{"formula": "cubic TaO2", "sg": "Fm-3m, No. 225", "xc": "HSE06 hybrid DFT", "remark": "doubtful: it includes the strain energy of another functional's geometry", "relative energy (rutile phase = 0) [meV per atom]": 352.7}
{"formula": "cubic CaH2", "sg": "Fm-3m, No. 225", "case": "started as Pa-3", "xc": "DFT-LDA", "relative energy (rutile phase = 0) [meV per atom]": -124.0}